Simulation summary

Task: estimate the r2SCAN result for Au$_2$AgAl [I4/mmm].
Answer: density of states at the Fermi energy 0.25 per eV per atom

Task: estimate the r2SCAN+rVV10 result for C20H14CdN16S2 [P-1].
Answer: formation energy 0.08 eV atom⁻¹

Task: estimate the r2SCAN+rVV10 result for BaCe2ZnP4 [Cmcm].
Answer: formation energy -1.28 eV atom⁻¹

Q: What does r2SCAN give for Ag6In [R-3]?
A: The abs. cross section per particle volume (small sphere in water, 400–700 nm) is 28 μm²/μm³ and the abs. cross section per particle volume (small sphere in water, 700–1350 nm) is 1.2 μm²/μm³.

Q: What does r2SCAN+rVV10 give for germanium monoselenide (GeSe) [Imm2]?
A: The average atomic basin volume of germanium from Bader analysis is 22.4 Å^3 and the average atomic basin volume of selenium from Bader analysis is 28.3 Å^3.

Q: What does r2SCAN give for Ba$_3$(BO$_3$)As [P6$_3$/mmc]?
A: The electron effective mass is 1.10 mₑ.

Q: What does r2SCAN+rVV10 shifted to the HSE06 gap give for BaCaPBr [R3m]?
A: The refractive index for 589 nm light polarised normal to the c axis is 2.68 and the n$_c$(589 nm) is 2.56.

Q: What does r2SCAN+rVV10 give for La2Au2Sb [P4/mbm]?
A: The 5d-projected local density of states at the Fermi level per eV per lanthanum atom is 0.60, the 4f-projected local density of states at the Fermi level per eV per lanthanum atom is 0.093, the 5d-projected local density of states at the Fermi level per eV per gold atom is 0.032, the 5s-projected local density of states at the Fermi level per eV per antimony atom is 0.043 and the 5p-projected local density of states at the Fermi level per eV per antimony atom is 0.17.